Compound, Space group, System, Method, Remark, Result, expt.
Bi1 Cl4 Li1, -, atomically thin sheet, RPBE+D3, -, valence band maximum below the vacuum level 7.5 eV, -
hafnium oxide, P42/nmc, "(001) biaxial strain, ε = +3%", DFT-PBEsol, -, mean high-frequency relative permittivity 5.175; zero-frequency electronic refractive index (directional average) 2.275; birefringence Δn (ne − no) -0.172, "unstrained HfO2 (phase not stated): electronic permittivity 4 (refractive index squared), refractive index 1.95 (infrared)"
ZrNI, R-3m, -0.5% biaxial strain in the (0001) plane, r2SCAN+rVV10, -, CBM effective mass 0.84 m0, -
As6 Ga1 In5, Cm, -, DFT-r2SCAN, -, atomic volume 28 Å^3/atom, -
As1 Cd2 I1, P3m1, -, PBE+D3(BJ), -, incompressibility 28 GPa, -
FeCoB2, P21/m, +3% uniaxial strain along [001], MACE-MPA-0 (machine-learned potential), -, atomic volume 8 Å^3/atom, -
Cl2 F2 Ti1, Cmmm, -, rev-vdW-DF2, doubtful, harmonic mean of the directional hole effective masses 1.516 m0, -
Cd4 Cl1 I1 P6, C2, "(010) biaxial strain, ε = -0.8%", GLLB-SC, -, harmonic mean of the directional hole effective masses 0.530 m0, -
CLLC, P4/mmm, -, PBE+D3, doubtful, harmonic mean of the directional hole effective masses 4.149 m0, -
carbon, R-3m, under uniaxial strain of +1% in the [11-20] direction, DFT (LDA), -, lowest q = 0 optical phonon frequency ν_opt (minus sign if imaginary) 21.50 cm^-1, -
TaNbO5, P2/m, -, DFT-PBE, -, atomic volume 14 Å^3/atom, -
Mg1 Pb1 S1 Se1, R3m, -, PET-OMAD-S (machine-learned potential), -, VRH shear modulus G 31.00 GPa; Hill-averaged Young's modulus 79.08 GPa; elastic stiffness constant C11 93.09 GPa; elastic stiffness constant C12 36.87 GPa; elastic stiffness constant C13 42.35 GPa; elastic stiffness constant C33 100.0 GPa, -
Cr1 Mo1 N2, P-3m1, -, WC, doubtful, density of states within about 0.2 eV of the Fermi energy 0.677 states/eV per atom; avg. Fermi velocity vF 4.390 10⁵ m/s, -
Ge1 Ni1 Pt1, Pm, "(010)-plane biaxial strain: +1.6%, cell clamped out of plane", DFT-PBE, -, average nearest-neighbor distance ⟨dNN⟩ 2.420 Å; shortest Ge nearest-neighbour distance 2.331 Å; first-shell Ge bond distance (max.) 2.963 Å, -
LiBiPb2O6, R3, -0.5% biaxial strain in the (0001) plane, DFT-PBEsol, doubtful, CBM effective mass 2.32 m0, -
Al3 La2 O9 Y1, Cmmm, -, DFT-PBEsol, -, calculated smallest direct gap 3.418 eV, -
Sc2 Se2 Te1, -, "atomically thin sheet, -0.75% equibiaxial in-plane strain", PET-MAD-S 1.6 (machine-learned potential), -, strain energy per atom 0.941 meV atom⁻¹; mean normal membrane stress (tension positive) -0.783 N/m, -
Cu1 S4 Sc1 Zn2, I-42m, -, DFT-PBEsol, -, D_calc 3.849 g cm⁻³; average nearest-neighbor distance ⟨dNN⟩ 2.320 Å; unit-cell edge length a 5.341 Å; c 11.12 Å; avg. NN distance at the Sc site (4 neighbors) 2.438 Å, -
Ag1 Ga1, Pm-3m, -, r2SCAN+D3(BJ), -, density of states within about 0.2 eV of the Fermi energy 0.346 states/eV per atom, -
Mo1 N3 Zr2, P-3m1, -, DFT-PBE, -, D_calc 7.769 g cm⁻³; average nearest-neighbor distance ⟨dNN⟩ 2.239 Å; unit-cell edge length a 3.218 Å; c 7.639 Å; avg. NN distance at the Mo site (6 neighbors) 2.214 Å, -
Na4 O4 Ru1, I4/m, -, revPBE, -, maximum local spin moment 0.957 μ_B, -
In3 P2 Sb1, I-4m2, pressurized to 4.5 GPa, rSCAN, -, atomic volume 27 Å^3/atom, -
As1 Au1 Cl1 Tl1, P3m1, -, rev-vdW-DF2, -, unit-cell edge length a 4.284 Å; c 7.832 Å; D_calc 6.827 g cm⁻³; average nearest-neighbor distance ⟨dNN⟩ 2.680 Å; shortest Cl nearest-neighbour distance 2.886 Å; first-shell Cl bond distance (max.) 2.886 Å, -
RuNbO4, Cmmm, -, DFT-PBEsol, -, magnetization M 0.1 μB per atom, -